| Crystal | Space group | Theory | Result |
|---|---|---|---|
| clinopyroxene NaCrGe2O6 | - | r2SCAN+U | elastic constant (C11) 200 GPa; elastic constant (C12) 69.4 GPa; elastic constant (C13) 56.8 GPa; elastic constant (C22) 175 GPa; elastic constant (C23) 58.7 GPa; elastic constant (C33) 224 GPa |
| Ba3Fe(BO3)3 | R-3 | r2SCAN+U | elastic constant (C15) 11.5 GPa |
| Ir2 O12 Y5 | C2/m, no. 12 | DFT (r2SCAN) | elastic constant (C44) 55.4 GPa; elastic constant (C55) 70.9 GPa; elastic constant (C66) 59.3 GPa; elastic constant (C15) 10.8 GPa; elastic constant (C25) -3.3 GPa; elastic constant (C35) -3.8 GPa |
| EuHfSi2O7 | C2 | DFT (r2SCAN) | elastic constant (C44) 89.1 GPa; elastic constant (C55) 97.0 GPa; elastic constant (C66) 53.2 GPa; elastic constant (C15) -13.6 GPa; elastic constant (C25) 46.9 GPa; elastic constant (C35) 23.2 GPa |
| zinc-blende ZnPo | - | r2SCAN+rVV10 | elastic constant (C11) 61.3 GPa; elastic constant (C12) 36.3 GPa; elastic constant (C44) 27.0 GPa |
| Ca4 P1 Rh1 | P4/mmm, no. 123 | DFT (r2SCAN) | elastic constant (C11) 68.1 GPa; elastic constant (C12) 45.0 GPa; elastic constant (C13) 14.7 GPa; elastic constant (C33) 97.1 GPa; elastic constant (C44) 1.6 GPa; elastic constant (C66) 42.2 GPa |
| Li12 Na3 O16 Rb1 Si4 | I4/m, no. 87 | DFT (r2SCAN) | elastic constant (C11) 117 GPa; elastic constant (C12) 57.3 GPa; elastic constant (C13) 51.9 GPa; elastic constant (C33) 142 GPa; elastic constant (C44) 44.7 GPa; elastic constant (C66) 54.6 GPa |
| Ba8IrF2 | C2/m | r2SCAN+rVV10 | elastic constant (C44) 7.3 GPa; elastic constant (C55) 5.9 GPa; elastic constant (C66) 7.9 GPa; elastic constant (C15) 0.5 GPa; elastic constant (C25) -0.7 GPa; elastic constant (C35) 1.1 GPa |
| C7H8ClCuN3O2 | P-1, no. 2 | r2SCAN+rVV10 | elastic constant (C45) 1.2 GPa; elastic constant (C46) 2.6 GPa; elastic constant (C56) 1.7 GPa |
| H8 I1 N4 P1 | P4/nbm, no. 125 | r2SCAN+rVV10 | elastic constant (C11) 38.7 GPa; elastic constant (C12) 8.9 GPa; elastic constant (C13) 8.9 GPa; elastic constant (C33) 11.0 GPa; elastic constant (C44) 2.8 GPa; elastic constant (C66) 4.2 GPa |
| La2 Ru2 Zn3 | C2/m, no. 12 | DFT (r2SCAN) | elastic constant (C46) -6.5 GPa |
| Fe1 Se2 Tl1 | C2/m, no. 12 | r2SCAN+rVV10 | elastic constant (C44) 10.7 GPa; elastic constant (C55) 8.9 GPa; elastic constant (C66) 6.8 GPa; elastic constant (C15) 1.0 GPa; elastic constant (C25) 0.4 GPa; elastic constant (C35) -2.6 GPa |